formula, system, functional, remark, "Ru 3d5/2 BE (vs. E_F, one-point calibration to experiment) [eV]", XPS chemical shift of Ru 3d5/2 from the substrate component [eV]
bare (0001)-oriented ruthenium surface, "surface Ru atom (bonded to 9 Ru, and to 2 C and Ni of the adsorbate; 0.1 Å above the adsorbate-free surface's top heavy atom) beside intact adsorbed NiCp2, coverage 0.99 per nm²", RPBE ΔSCF on r²SCAN+rVV10 geometries, "its lab check passed, but had no case like this; partly dissociated, with a bond stretched by over 18%", 279.80, -0.20